DFT results

| Formula | Symmetry | System | Functional | Remark | Result |
|---|---|---|---|---|---|
| Ge3As2P | C2/m | - | rVV10 | - | calculated gap between the highest occupied and lowest unoccupied levels 0.181 eV |
| Zn4Rh2Y(100) surface | P42/mnm | film 3.7 angstroms in thickness | HSE06 | doubtful: it includes the strain energy of another functional's geometry | surface energy σ 1.36 J/m² |
| Sc4GeC2Bi | P-6m2 | neutral Sc vacancy (site 2 of 2), supercell of 32 atoms | r2SCAN | - | avg. 1NN radial relaxation around the defect (+ outward, − inward) 0.120 angstrom; maximum host-atom displacement 0.344 angstrom |
| Y3CoTe | P21/m | (110) surface, 3.5 Å film | PBEsol+DMFT | - | maximum long-time d-shell magnetic moment in the paramagnetic phase 0.065 Bohr magnetons; max. instantaneous d moment 1.410 Bohr magnetons |